formula & space group & system & theory & remark & result \\
\hline
Cu$_5$Pt$_6$Sb & Immm & (0 0 1) surface, 17.8 Å thick layer & HSE03 & - & mean density of states in a window of roughly ±0.2 eV centred on E$_F$ 0.343 states/eV per atom \\
SnIn$_2$Au$_2$Pd$_3$ & R3m & (11$\bar{2}$0) surface, 8.8 Å thick layer & GAM & doubtful: the cells may differ in a second way, such as a distortion that only some of them made, so their differences needn't come from the stated change & mean density of states in a window of roughly ±0.2 eV centred on E$_F$ 0.422 states/eV per atom \\
InAgCa$_2$ & - & slab cut parallel to the (100) plane, ~10 Å thick ({110} of the parent cubic lattice), outermost Ca replaced by Sr & DFT (r2SCAN) & doubtful & mean density of states in a window of roughly ±0.2 eV centred on E$_F$ 0.654 states/eV per atom \\
Fe6Co & R-3 & - & DFT (r2SCAN) & - & mean density of states in a window of roughly ±0.2 eV centred on E$_F$ 0.561 states/eV per atom; spin polarization near the Fermi level -52.82 %; max. atomic spin moment m$_s$ 2.598 μ_B \\
Sn$_2$Sc$_2$Mg & P4/mbm & - & DFT (PBEsol) & - & mean density of states in a window of roughly ±0.2 eV centred on E$_F$ 0.445 states/eV per atom; modulus of rigidity (Hill average) 46.34 GPa; Young's modulus E in the Hill approximation 114.0 GPa; elastic stiffness coefficient c$_{11}$ 118.2 GPa; elastic stiffness coefficient c$_{12}$ 49.44 GPa; elastic stiffness coefficient c$_{13}$ 47.03 GPa \\
RhFeSe$_2$ & P$\bar{4}$m2 & isolated sheet, 2L & r2SCAN-L & - & mean density of states in a window of roughly ±0.2 eV centred on E$_F$ 0.443 states/eV per atom \\
Rh$_3$Ir$_4$Fe & C2/m & (0 1 0) surface, 6.7 Å thick layer & DFT (r2SCAN) & - & mean density of states in a window of roughly ±0.2 eV centred on E$_F$ 1.210 states/eV per atom; spin polarization near the Fermi level 5.72 %; max. atomic spin moment m$_s$ 3.420 μ_B \\
PtCo$_2$ & Pnma & (1 0 0) surface, 7.7 Å thick layer & DFT (PBEsol) & - & mean density of states in a window of roughly ±0.2 eV centred on E$_F$ 1.098 states/eV per atom; spin polarization near the Fermi level -57.40 %; max. atomic spin moment m$_s$ 1.978 μ_B \\